DFT-HSE06 gives SnSi3S8 [C2, #5] (+1.8% shear strain between [010] and [001]) a calculated smallest direct gap of 3.356 eV.